Computed values

r2SCAN+rVV10//rev-vdW-DF2 run on Rh(acac)3(ads) → Rh(CH₃C(O)CHC(CH₂)O)(acac)2(ads) + H(ads) on acac-precovered Rh(211) (1.1 acac/nm²), 1.78 nm² cell, acac: acetylacetonate (remark: the same calculation in rev-vdW-DF2 missed its lab check on clean surfaces' barriers; the barrier may be too high, as the path starts above the reactants' lowest state; the slab's lower magnetic state isn't used) finished: activation barrier from the adsorbed reactant = 0.46 eV, energy of the transition state less that on the clean surface, both relative to the gas = 0.42 eV
rev-vdW-DF2 run on reaction Ir(MeCp)(chd)* → Ir(cyclo[C(CH2)CHCHCHCH])(chd)* + H* on Ir(211), chd: 1,3-cyclohexadiene (remark: this method missed its lab check; an adsorbate's ring lies on the surface, and has nearly left its metal) finished: activation barrier from the adsorbed reactant = 1.42 eV
r2SCAN+rVV10//rev-vdW-DF2 run on I abstraction from CH₃CH₂I* forming C₂H₅* and I* on Mo(110) functionalized with 2.3 acac per nm², 1.75 nm² cell, acac: acetylacetonate (remark: the same calculation in rev-vdW-DF2 missed its lab check on clean surfaces' barriers; the layer has a lower arrangement that the search missed) finished: activation barrier from the adsorbed reactant = 0.68 eV
optB88-vdW//rev-vdW-DF2 run on dissociation of adsorbed Ni(CH₂CHCH₂)₂ into adsorbed Ni(CH₂CHCH₂) and CH₂CHCH₂ on the Al-terminated NiAl(100) surface (remark: the same calculation in rev-vdW-DF2 missed its lab check; the top lies below the separated reactants or products) finished: activation barrier from the adsorbed reactant = -0.01 eV, energy of the transition state relative to the gas-phase reactant = -3.75 eV
optB88-vdW//rev-vdW-DF2 run on dissociation of BH₂OC(CF₃)(CHC(CF₃)(O))* into hfac* and BH₂* on the Ru(0001) surface, hfac: hexafluoroacetylacetonate (remark: the same calculation in rev-vdW-DF2 missed its lab check; a lower, chelated state may have been missed) finished: activation barrier from the adsorbed reactant = 0.72 eV
rev-vdW-DF2 run on the reaction AlHF* → AlH* + F* on Al/Ru-terminated RuAl(110) (remark: this method missed its lab check; the top lies below the separated reactants or products) finished: activation barrier from the adsorbed reactant = 1.33 eV